First-principles data

Calculations on Zn3S2Se in P3m1 (+2% (0001) biaxial strain) with PET-OMat-S (machine-learned potential) yield an energy relative to the unstrained structure of 6.870 meV/atom and a mean in-plane stress σ∥ (positive = tensile) of 2.508 GPa. With PBE, we obtain for SmRe3FeGe2 in Pnnm a lattice constant a of 7.432 Å, a cell parameter along the b axis of 15.50 Å and a lattice parameter c of 4.086 Å. Calculations on WO3 in P-421m with PBEsol yield a computed direct gap Eg,dir of 1.179 eV. Experimentally, WO3 (P21/c) has a smallest direct gap of 3.5 eV (direct optical gap, photoelectrochemical). Calculations on HfVO4 in Pmn2_1 with PBE yield a density of electronic states g(E) within roughly 0.4 eV on either side of the Fermi level of 0.388 states/eV per atom. With SevenNet-l3i5 (machine-learned potential), we obtain for Sc2O2Te in I4/mmm an elastic stiffness c11 of 163.8 GPa, an elastic stiffness c12 of 63.29 GPa, an elastic stiffness c13 of 28.88 GPa, an elastic stiffness c33 of 83.58 GPa and an elastic stiffness c44 of -4.92 GPa. With PBEsol, we obtain for PdNi2 in P-3m1 (+1% uniaxial strain along [0001]) an atomic volume of 12.1 Å³ per atom. With vdW-DF-C09, we obtain for ScAlO3 in R3c a hole effective mass mh* harmonically averaged over directions of 1.078 m₀. With PBE, we obtain for ScInGaAlS6 in R3 a lattice constant a of 6.375 Å, a lattice parameter c of 17.11 Å, a calculated density of 3.712 g cm⁻³, an average nearest-neighbour interatomic distance of 2.469 Å, a minimum first-shell coordination distance d_min of Ga of 2.456 Å and a maximum first-shell bond length around gallium of 2.562 Å.